1. reactant complex of the gas-phase protolysis CuI + (CH3)3CNH2 → Cu((CH3)3CNH) + HI, calculated as a singlet: PBE0-D3(BJ)//ωB97X-D3(BJ) (remark: not checked against measurements) enthalpy relative to the separated reactants at 298 K -169.7 kJ/mol
2. glassy As₂Se₃, one He atom, bottleneck of one cell, d(center–nearest atom) = 2.47 Å in the unperturbed host, guest–host d_min = 2.77 Å for He···As: rev-vdW-DF2 on r2SCAN+rVV10 geometries (remark: not checked against measurements; a learned potential made the glass) activation energy of permeability (peak of the lowest-barrier path across the glass, gas-phase reference) 0.33 eV, activation energy for diffusion, from the most stable site to the top of the easiest path through the glass 0.35 eV
3. Nd-doped polar orthorhombic ZrO₂ (Pca2₁) with Nd on 6.25% of cation sites and charge-compensating vacancies on 1.56% of O sites, single-domain (001) epitaxial film at 0% in-plane biaxial strain, single Zr₃₀Nd₂O₆₃ SQS, 1 ∥ long axis, 3 ∥ polarization defined relative to the fluorite phase: r2SCAN (remark: not checked against measurements) out-of-plane d33,f of a substrate-clamped film -4.26 pm/V
4. the reaction MoH2Cp2* → MoH2(Cp)* + (Cp)* on Mo/N-terminated β-Mo2N(001): optB88-vdW//rev-vdW-DF2 (remark: the same calculation in rev-vdW-DF2 missed its lab check; an adsorbate's ring lies on the surface, and has nearly left its metal; it probably has a faster way to split) barrier height from the adsorbed reactant to the transition state 0.04 eV
5. pristine p(2×2)-reconstructed Ge(100) with buckled dimers, surface Ge atom (bonded to 3 Ge, and to C of the adsorbate; 0.5 Å below the adsorbate-free surface's top heavy atom) beside intact adsorbed acetone, adsorbate coverage of 0.78 per nm²: r2SCAN on r2SCAN+rVV10 geometries ground-state partial charge on Ge from Bader analysis 0.24 e, Bader charge of Ge with the core hole (hole charge included) -0.09 e
6. bimolecular gas-phase exchange MoF₅ + AlH(CH₃)₂ → MoHF₄ + Al(CH₃)₂F: ωB97M-V//ωB97X-D3(BJ) (remark: not checked against measurements) ΔHr(T = 298 K) -110.5 kJ/mol, Gibbs free energy of reaction at 100 °C and 1 bar -110.8 kJ/mol, Gibbs free energy of reaction at 200 °C and 1 bar -111.2 kJ/mol, Gibbs free energy of reaction at 300 °C and 1 bar -111.7 kJ/mol, Gibbs free energy of reaction at 400 °C and 1 bar -112.1 kJ/mol
7. the reaction CH3OH* → CH2OH* + H* on Ru(0001) precovered with 2.9 PF3 per nm², 1.02 nm² cell: harmonic transition-state theory on optB88-vdW//rev-vdW-DF2 (remark: the same calculation in rev-vdW-DF2 missed its lab check on clean surfaces' barriers) log10 of the forward rate constant in s⁻¹ at 200 °C 4.9, log10 of the forward rate constant in s⁻¹ at 300 °C 6.2, log10 of the forward rate constant in s⁻¹ at 400 °C 7.1, log10 of the backward rate constant in site⁻¹ s⁻¹ at 300 °C and unit coverages 6.5
8. gas-phase dissociative electron attachment e⁻ + PtHMe(cod) → PtMe(cod)⁻ (rearranged) + H, cod: 1,5-cyclooctadiene: B2GP-PLYP-D3(BJ)//ωB97X-D3(BJ) (remark: not checked against measurements) thermodynamic energy threshold E_thr at 0 K 2.13 eV
9. gas-phase dissociative electron attachment e⁻ + HfCl3(OEt) → HfCl3 + OEt⁻: CCSD(T)//ωB97X-D3(BJ) (remark: not checked against measurements) thermodynamic energy threshold E_thr at 0 K 3.81 eV
10. t-Hf₀.₅Zr₀.₅O₂:Ga (P42/nmc) with 12.5% Ga on the cation sublattice and 3.12% charge-compensating V_O on the O sublattice, epitaxially strained to the (111) plane of the polar phase at 0% biaxial strain, in its own lowest-energy orientation, single Hf₁₄Zr₁₄Ga₄O₆₂ SQS: r2SCAN+rVV10 (remark: this method missed its lab check; the tetragonal cell is distorted, and is tetragonal only on average) ΔE relative to the polar Pca2_1 film -28.9 meV per formula unit
11. In-Ga-O in the amorphous phase (In:Ga at. ratio 1:2), O atom (neighbours Ga at 1.84 Å (which has 4 O), Ga at 2.08 Å (5 O), In at 2.11 Å (6 O)), quenched sample no. 7, free of defects, convolved with a 1 eV broadening function, energies calibrated on the observed peak of ZnO: r2SCAN with half a core hole (remark: not checked against measurements; a learned potential made the glass) cross section at the 1st of 3 maxima in the O K-edge NEXAFS spectrum 1.35 Mb, O K-edge XANES peak height (absolute cross section, 2nd of 3 peaks) 0.89 Mb, O K-edge XAS peak height (absolute cross section, 3rd of 3 peaks) 0.72 Mb
12. In-Ga-O in the amorphous phase (In:Ga at. ratio 1:1), O atom (bonded to 3 In and 1 Ga; 2.69 Å from the defect) at an O vacancy holding two H (charge +2; as one H on metal and a hydroxyl; the missing O was bonded to 2 In and 1 Ga; nearest metals Ga at 1.8 Å, In at 2.3 Å, In at 2.9 Å, In at 3.7 Å and Ga at 3.7 Å): r2SCAN (remark: such values missed their lab check; a learned potential made the glass) ¹⁷O QCC (C_Q) 2.67 MHz, quadrupolar asymmetry parameter ηQ 0.29
13. amorphous InGaZnO4 (cooled at 3 K/ps), O atom (neighbours Zn at 1.85 Å (which has 4 O), Zn at 1.92 Å (5 O), Zn at 2.07 Å (4 O), In at 2.13 Å (5 O)), defect-free, quenched sample 6, 1 eV broadening, energy scale calibrated to ZnO's measured peak: r2SCAN with half a core hole (remark: not checked against measurements; a learned potential made the glass) cross section at the 1st of 2 maxima in the O K-edge NEXAFS spectrum 0.89 Mb, O K-edge XANES peak height (absolute cross section, 2nd of 2 peaks) 0.94 Mb
14. orthorhombic Ta₃N₅, Agᵢ defect: r2SCAN with HSE06 band edges (remark: a lower state may be missing; a further charge may be stable) lowest stable charge state q 0.00 e
15. freestanding (010)-oriented Hf₀.₅Zr₀.₅O₂ thin film 6 cation layers thick, cut from the ferroelectric orthorhombic Pca2_1 phase, polar axis c, Hf and Zr in alternate planes, 2×1 cell, bare, doped with 1 Sr for Hf and 1 O vacancy per 53 Å² cell, dopants in the second cation layer: r2SCAN on r2SCAN+rVV10 geometries (remark: not checked against measurements) dopant formation energy with rock-salt SrO as source and monoclinic HfO₂ as sink 0.063 eV per Sr, dopant-induced shift in the vacuum-level step ΔE_vac (dopant side minus far side) -0.76 eV
16. gaseous ZnEt(OEt), name: ethoxo(ethyl)zinc: G0W0@ωB97X-D3(BJ)//ωB97X-D3(BJ) (remark: not checked against measurements) binding energy of occupied level 14, counted from the highest, with levels of like energy grouped 17.1 eV, binding energy of occupied level 15, counted from the highest, with levels of like energy grouped 20.0 eV, binding energy of occupied level 16, counted from the highest, with levels of like energy grouped 20.3 eV, binding energy of occupied level 17, counted from the highest, with levels of like energy grouped 23.8 eV, binding energy of occupied level 18, counted from the highest, with levels of like energy grouped 23.9 eV, binding energy of occupied level 19, counted from the highest, with levels of like energy grouped 29.5 eV
17. (001)-oriented polar orthorhombic Hf₀.₅Zr₀.₅O₂ (space group Pca2_1) between short-circuited (110)-oriented molybdenum electrodes, 8-cation-layer film, cation-ordered, strained bcc Mo electrodes matching the film, abrupt single domain, cubic fluorite taken as zero polarization, Al in place of Mo in the top electrode's first plane, the top interface at the tail of P: r2SCAN+rVV10 (remark: not checked against measurements; an electrode reconstructed) out-of-plane electric field E_film (negative if opposed to the polarization P) 1.1 MV/cm
18. gas-phase ion-pair formation e⁻ + Ru(OMe)3 → Ru(OMe)2⁻ + OCH3⁺ (rearranged) + e⁻: CCSD(T)//ωB97X-D3(BJ) (remark: not checked against measurements) thermodynamic energy threshold E_thr at 0 K 8.49 eV
19. hydroxylated hexagonal La2O3(0001), with 10.0 OH per nm², band of the O-H stretch of weakly hydrogen-bonded OH bonded to three La (the higher in wavenumber of 2 such; 2 modes per cell) at the reacting site before the step O-H* + MoO2Cl2 → O-MoO2Cl* + HCl, 1.2 nm² cell: rev-vdW-DF2 (remark: not checked against measurements; one of several forms of this termination) absolute IR intensity A per cell (E-field perpendicular to the surface) 10 km/mol
20. In-Zn-O in the amorphous phase (In:Zn at. ratio 1:3), Zn atom (bonded to 4 O; 3.19 Å from the defect) at interstitial H (charge -1; as H on metal; nearest metals Zn at 1.6 Å, Zn at 1.7 Å, Zn at 2.7 Å, In at 2.9 Å and Zn at 3.2 Å): LAK on r2SCAN geometries (remark: such values missed their lab check; a learned potential made the glass; usually not the lowest form at this charge; includes a lasting rearrangement of the glass) ⁶⁷Zn C_Q 17.4 MHz
21. a bilayer of GaSe-type GaInS2 (S-Ga-In-S from the bottom) in AbbA CbbC stacking, sites lettered from the bottom, anions in capitals: LDA (remark: not checked against measurements) E_rel vs. AbbA BaaB stacking 1.94 meV per unit cell, perpendicular distance between facing atomic planes of neighbouring layers 2.865 Å, change in electrostatic potential from the bottom vacuum to the top vacuum -744.2 mV, interlayer shear mode frequency in the rigid-layer approximation 16.9 cm^-1, interlayer breathing mode of rigid layers 26.7 cm^-1
22. Ir(111)-(2×2) with 0.25 ML of O in fcc sites, F atom (bonded to S; F-S 1.57 Å; one of 2 alike) of intact adsorbed SF4, adsorbate coverage of 0.98 per nm²: RPBE ΔSCF on r2SCAN+rVV10 geometries (remark: not checked against measurements; at best metastable, as a reacted form is lower) EB(F 1s) plus adsorbate-free surface work function, minus EB of F bonded to S in gaseous SF₄ (F–S 1.56 Å) -3.24 eV
23. OH-terminated α-cristobalite SiO₂(101) with 4.9 single Si-OH groups per nm², band of the antisymmetric Si-N stretch of N bonded to two C and Si (mixed with the symmetric N-C stretch of CH3 bonded to N; one mode per cell) at the reacting site after the step O-SiMe3* + SiH(NMe2)3 → O-SiH(NMe2)2* + SiMe3(NMe2) (earlier: SiMe3(NMe2) binds at O-H and loses NMe2 as HNMe2), cell area 1.6 nm²: rev-vdW-DF2 (remark: such values missed their lab check in r2SCAN+rVV10; the product may have lower forms; less sure, as it couples to atoms that were held) ν̃_harm 685 cm^-1
24. Si(100)-(2×1):H,OH with one of each on every dimer and all OH along the same edge of the row, surface O atom (bonded to H and Si, and to Sn of the adsorbate; donating an H bond to O; level with the adsorbate-free surface's top heavy atom) beside intact adsorbed SnCl4, adsorbate coverage of 0.85 per nm²: r2SCAN+rVV10 (remark: the surface is metastable, as it has a lower form; at best metastable, as a reacted form is lower) length of the O–H bond 0.98 Å, length of the O–Si bond 1.73 Å, bond length between surface O and adsorbate Sn 2.26 Å, H···O distance of the donated hydrogen bond 1.96 Å
25. aqueous cleavage of the Sn-O bond of Sn(OH)3-OIn(OH)2(H2O) (a cluster model of an oxide of In, Ga, Zn or Sn, such as IGZO or ITO) by H2O2 (keeping its O-O bond), 3 additional explicit H₂O, etchant at 1 mol L⁻¹, path starting with binding of the new group at the metal center: PBE0-D3(BJ)/SMD//B3LYP-D4 (remark: this method missed its lab check; includes the metal's uptake of water; the metal may hold too few waters; forms with a further bridge, which can be much lower, were left out) reactant-complex free energy at 25 °C, referenced to the free reactants -79.4 kJ/mol, ΔG at 25 °C from the separated reactants to the first transition state (Sn–O bond formation with hydrogen transfer) -53.7 kJ/mol, relative Gibbs energy ΔG of the intermediate (bond uncleaved, incoming non-water group bound to the metal, 25 °C, separated reactants as zero) -78.4 kJ/mol, Gibbs free energy of TS2 (Sn–O bond cleavage) relative to the separated reactants at 25 °C -38.6 kJ/mol, free energy of the product complex with respect to the isolated reactants at 25 °C -52.2 kJ/mol
26. glassy GeS₂, reaction S-S + NH3 → S-NH2 + H-S of one molecule with one S-S bond, at one typical 2.06 Å bond, attacked S bonded to 1 S and 1 Ge, leaving S bonded to 1 S and 1 Ge at 94° to the bond: r2SCAN+rVV10 (remark: this method missed its lab check on reaction energies; a learned potential made the glass; includes a lasting rearrangement of the glass) reaction energy ΔE referenced to the isolated molecule and the bare glass, negative if favorable 0.56 eV
27. SiH₃/CoSi(100) (Co/Si termination, acac precoverage 2.6 × 10¹⁴ cm⁻²), 1.56 nm² cell, acac: acetylacetonate: RPBE//rev-vdW-DF2 (remark: the same calculation in rev-vdW-DF2 missed its lab check on clean surfaces) ΔE_form (ref. SiH₄(g) and H₂(g)) 0.22 eV
28. glassy GeO₂, one HF molecule, most favorable site in one cell, center to nearest glass atom 2.54 Å before insertion, shortest contact after insertion 1.59 Å for H–O: r2SCAN+rVV10 (remark: not checked against measurements; a learned potential made the glass) incorporation energy relative to the isolated gas species (negative if bound) -0.64 eV, change in zero-point energy on dissolution 0.08 eV
29. Pd2Si in P-62m, Re migration by the vacancy mechanism, on Pd's site, paired with a vacancy of Pd: PBEsol on r2SCAN geometries (remark: the same calculation in r2SCAN missed its lab check) activation energy of diffusion at a fixed vacancy concentration 1.33 eV
30. Al at the coincidence interface of Ru(0001) with Si-terminated 3C-SiC(111), one solute atom per 0.76 nm², matched at 4:3 surface cells, rotated by 30°, SiC strained by 1.4% and 1.4%: RPBE (remark: the same calculation in r2SCAN missed its lab check; an idealized interface, with no sites tried inside the SiC; a lower, rearranged form on a fracture surface isn't counted; includes a transfer of charge that parted faces wouldn't have) Rice-Wang strengthening energy per solute atom (positive = strengthening, negative = embrittling), solute remaining on the SiC surface -0.18 eV
31. alpha-GaN, (Zn_{Ga} + Li_{Ga}) complex, most favourable atomic arrangement for each defect charge: DD-r2SCAN (remark: not checked against measurements) algebraically smallest eigenvalue of Pij, the elastic dipole tensor, in the -1 charge state with EF at the valence-band edge (positive if the crystal expands) 4.1 eV, intermediate principal component of the defect elastic dipole in charge state -1, Fermi energy at the valence-band maximum, positive for a defect that expands the host 7.3 eV, P1 in the -1 charge state for EF = Ev (elastic dipole principal values ordered P1 ≥ P2 ≥ P3, positive for dilatation of the crystal) 7.9 eV
32. hydrogen interstitial (H_i) in the vicinity of the bixbyite In₂O₃(001)–amorphous Al₂O₃ interface, site in a-Al₂O₃ at 4.9 Å from interface no. 2, bound to 1 O in the +1 state and to 2 Al in the -1 state: r2SCAN (remark: one site in one model; one charge is only metastable; its depth differs with its charge; the same calculation in HSE06 missed its lab check) EV-referenced ε(+1/-1) of bixbyite In₂O₃ 3.05 eV